According to r2SCAN+rVV10//rev-vdW-DF2, the reaction Mo((CH3)3CN)2Cl2* → Mo((CH3)3CN)2Cl* + Cl* on Mo(110) precovered with 2.3 (CH3)3CN per nm² (1.75 nm² cell) (remark: the same calculation in rev-vdW-DF2 missed its lab check on clean surfaces' barriers; the saddle has no imaginary mode on a rigid slab) has an energy of the transition state relative to the gas-phase reactant of -3.91 eV.
According to RPBE on rescaled r2SCAN geometries, the Cl-O complex (substitutional Cl and off-center substitutional O on two Ni sites) in AlNi in Pm-3m, #221 (CsCl type structure, 108-site supercell, 3.03 Å apart, on lattice sites 2.86 Å apart, sharing no host neighbours, O beside 4 Al and 1 Ni) (remark: not checked against measurements; may include binding to the vacancy beside O; the interaction reaches far, so further shells and periodic images may matter) has a binding energy (positive if they attract) of 0.571 eV.
According to r2SCAN-D4/SMD//B3LYP-D4, the aqueous cleavage of the Al-Sb bond of AlCl2(H2O)-SbH2 (a cluster model of AlSb) by acid hydrolysis with H3O⁺ (3 further explicit waters, etchant at 1 mol/L, hydrolysis) (remark: this method missed its lab check; includes the metal's uptake of water; the metal may hold too few waters) has a Gibbs energy of the reactant complex relative to the separated reactants (25 °C) of 16.3 kJ/mol, a Gibbs energy of the transition state relative to the separated reactants (Al-Sb breaks and H transfer, 25 °C) of 35.2 kJ/mol and a Gibbs energy of the product complex relative to the separated reactants (25 °C) of -86.9 kJ/mol.
At the ωB97M-V/C-PCM//B3LYP-D4 level, the Si–Si oxidation reaction between the HO2⁻ anion and the Si(SiH3)F2–SiH3 molecular cluster model of silicon in water (4 further explicit waters, etchant at 1 mol/L, multistep oxidation) (remark: this method missed its lab check) shows a Gibbs energy of the reactant complex relative to the separated reactants (25 °C) of 15.2 kJ/mol, a Gibbs energy of the intermediate relative to the separated reactants (adduct, 25 °C) of -54.3 kJ/mol, a Gibbs energy of the second transition state relative to the separated reactants (Si-O forms, Si-Si breaks, O-O breaks and H transfer, 25 °C) of -19.1 kJ/mol and a Gibbs energy of the product complex relative to the separated reactants (25 °C) of -606.5 kJ/mol.